Simulation summary

| Formula | Symmetry | Case | Theory | E<sub>vac</sub> − E<sub>F</sub> [eV] |
|---|---|---|---|---|
| B2 ZrIr(111) slab | - | - | r2SCAN | 3.25 |
| orthorhombic ZrVP (zirconium vanadium phosphide) | Pnma | (101) slab | r2SCAN+rVV10 | 3.59 |
| cubic intermetallic RhSn(110) slab | Pm-3m | - | r2SCAN+rVV10 | 4.59 |
| rhombohedral Ba<sub>2</sub>Pd<sub>3</sub>Ge (barium palladium germanide) | R-3m | (10-11) slab | r2SCAN | 1.70 |
| orthorhombic intermetallic HfZr<sub>2</sub>(311) slab | Cmcm | - | r2SCAN | 3.82 |
| tetragonal intermetallic BaAl<sub>2</sub>(001) slab | P4/nmm | - | PBE | 2.13 |
| hexagonal intermetallic Er<sub>5</sub>Pt<sub>3</sub>(10-12) slab | P6<sub>3</sub>/mcm | - | r2SCAN | 3.26 |
| BaCu4Al | Cmmm | (100) surface | r2SCAN | 3.28 |
| trigonal YAl<sub>2</sub>Si<sub>2</sub> (yttrium aluminum silicide) | P-3m1 | (11-20) slab | r2SCAN | 4.12 |
| Mg5Cu3Sb5 | Imm2 | (010) surface | r2SCAN | 4.53 |
| cubic intermetallic Li<sub>3</sub>Pd(111) slab | Fm-3m | - | r2SCAN | 2.93 |
| hexagonal intermetallic Y<sub>5</sub>Pb<sub>3</sub>(0001) slab | P6<sub>3</sub>/mcm | - | PBE | 2.74 |